Compound; Space group; Theory; Frequency ω of the strongest infrared-active mode [cm^-1]; Absolute infrared intensity of the most intense band [km/mol]; Total IR intensity [km/mol]; Highest infrared-active longitudinal optical mode frequency [cm^-1]
monoclinic Ba2MoO3F4; Cc, No. 9; DFT-r2SCAN; 642; 1941; 6059; 952
monoclinic MgSnAsP; Cc, No. 9; r2SCAN+rVV10 and r2SCAN; 324; 304; 1314; 375
monoclinic manganese titanium oxide Mn2Ti3O8; C2/m, No. 12; r2SCAN+U and HSE06; 226; 4351; 16571; 758
triclinic strontium tungsten nitride Sr2WN3; P-1, No. 2; DFT-r2SCAN; 774; 1718; 4358; 912
orthorhombic strontium copper oxide SrCu2O3; Cmmm, No. 65; PBEsol+U; 506; 1192; 3243; 655
tetragonal copper ruthenium oxide Cu2RuO5; P4mm, No. 99; r2SCAN+rVV10 and HSE06; 618; 2076; 3436; 1030
monoclinic strontium tin sulfide SrSn3S4; Pm, No. 6; r2SCAN+rVV10 and r2SCAN; 164; 1921; 5234; 313
monoclinic iridium vanadium oxide IrV3O9; C2/c, No. 15; r2SCAN+U; 796; 5022; 21594; 976
monoclinic copper scandium oxide Cu2ScO4; C2/c, No. 15; r2SCAN and HSE06; 604; 676; 4401; 709
Ba4SbPO; I4mm; r2SCAN+rVV10 and r2SCAN; 248; 1127; 3991; 310
rhombohedral sodium terbium sulfide NaTbS2; R-3m, No. 166; DFT-r2SCAN; 184; 1170; 1525; 311
monoclinic Cu3Ga2(SeO3)6; P21/c, No. 14; r2SCAN and HSE06; 697; 3060; 16463; 854